{"compound": "(110) antifluorite lithium sulfide surface", "system": "10.1 Å thick film", "method": "WC", "ionization potential [eV]": 5.49}
{"compound": "Cd2V2O7 (cadmium pyrovanadate)", "space_group": "#12", "system": "(110) surface, 16.3 Å thick film", "method": "PBE", "ionization potential [eV]": 7.13}
{"compound": "(100) In3P2Sb surface", "space_group": "#44", "system": "8.7 Å thick film", "method": "PBEsol", "ionization potential [eV]": 5.00}
{"compound": "(11-20) Cd2SSe surface", "space_group": "#160", "system": "4.2 Å thick film", "method": "PBE", "ionization potential [eV]": 5.80}
{"compound": "(0001) hexagonal gadolinium oxide surface", "space_group": "#164", "system": "11.7 Å thick film", "method": "PBEsol", "ionization potential [eV]": 5.85}
{"compound": "(100) Pb6S5Se surface", "space_group": "#12", "system": "18.9 Å thick film", "method": "PBE", "ionization potential [eV]": 4.14}
{"compound": "(010) Nb2AsP surface", "space_group": "#44", "system": "3.4 Å thick film", "method": "PBE+rVV10L", "ionization potential [eV]": 4.89}
{"compound": "1T-hafnium disulfide", "space_group": "#164", "system": "two-dimensional crystal, 1 ML", "method": "LDA", "ionization potential [eV]": 6.40}
{"compound": "(11-20) Ga5As2Sb3 surface", "space_group": "#160", "system": "8.5 Å thick film", "method": "PBEsol", "ionization potential [eV]": 4.66}
{"compound": "Hf2TiSnS8", "space_group": "#8", "system": "two-dimensional crystal, N = 2 layers", "method": "r2SCAN", "remark": "doubtful", "ionization potential [eV]": 6.67}
{"compound": "Ge4SSe2Te", "system": "sheet", "method": "r2SCAN", "ionization potential [eV]": 4.58}
{"compound": "SiTe2 (silicon ditelluride)", "space_group": "#122", "system": "(110) surface, 11.1 Å thick film", "method": "PBEsol", "ionization potential [eV]": 5.46}
{"compound": "InGaSe2", "space_group": "#186", "system": "two-dimensional crystal, N = 4 layers", "method": "PBE+D3(BJ)", "remark": "doubtful", "ionization potential [eV]": 4.95}
{"compound": "(11-20) YCuTe2 surface", "space_group": "#156", "system": "8.6 Å thick film", "method": "PBEsol", "ionization potential [eV]": 4.69}
{"compound": "(100) GaAl2P3 surface", "space_group": "#119", "system": "3.9 Å thick film", "method": "HSE06@PBE", "ionization potential [eV]": 6.40}
{"compound": "ThSiO4", "space_group": "I41/amd", "system": "(110) surface, 5.0 Å film", "method": "r2SCAN", "ionization potential [eV]": 7.07}